Calculated properties

monoclinic Ge3 Ni2 O8(1 1 0) slab (C2/m, no. 12), t_film = 14.6 Å | rigid-ion Morse (force field) | surface energy σ 1.66 J/m²
monoclinic Br5 Ca4 P1(0 1 0) slab (C2/m, no. 12), t_film = 8.3 Å | DFT-LDA (remark: doubtful: it includes the strain energy of another functional's geometry) | surface energy σ 0.59 J/m²
SrIrIn2Ga2 (Pmma), (001) surface, 14.5 Å film | HSE06 hybrid DFT (remark: doubtful: it includes the strain energy of another functional's geometry) | surface energy σ 0.86 J/m²
tetragonal Pd7 Si2 Y1(1 0 0) slab (I4/mmm, no. 139), t_film = 8.0 Å | r2SCAN meta-GGA | surface energy σ 1.57 J/m²
hexagonal Ag6 Ba2 La1(10-10) slab (P6/mmm, no. 191), t_film = 21.6 Å | HSE06 hybrid DFT (remark: doubtful: it includes the strain energy of another functional's geometry) | surface energy σ 0.60 J/m²
monoclinic Ir1 Mg2 Zn2(1 1 0) slab (C2/c, no. 15), t_film = 8.5 Å | r²SCAN+D3(BJ) | surface energy σ 1.39 J/m²
tetragonal In2 S4 Te1(1 0 0) slab (I4/m, no. 87), t_film = 10.9 Å | WC (remark: doubtful: it includes the strain energy of another functional's geometry) | surface energy σ 0.33 J/m²
tetragonal Au2 Ba1 Ca2(1 0 0) slab (I4/mmm, no. 139), t_film = 7.2 Å | HSE06 hybrid DFT (remark: doubtful: it includes the strain energy of another functional's geometry) | surface energy σ 0.46 J/m²
rhombohedral Ca2 Si2 Sr1 Zn2(11-20) slab (R-3m, no. 166), t_film = 10.4 Å | DFT (PBEsol) | surface energy σ 0.98 J/m²
Cu2GeSe3 (Cmc21), (100) surface, 17.5 Å film | HSE06 hybrid DFT | surface energy σ 0.17 J/m²
monoclinic Pb3 Se1 Sn3 Te5(1 1 0) slab (P2/m, no. 10), t_film = 11.6 Å | mBEEF (remark: doubtful: it includes the strain energy of another functional's geometry) | surface energy σ 0.27 J/m²
tetragonal Ag2 La1 Sn2(1 0 0) slab (I4/mmm, no. 139), t_film = 6.8 Å | PET-OMAD-S (machine-learned potential) | surface energy σ 0.94 J/m²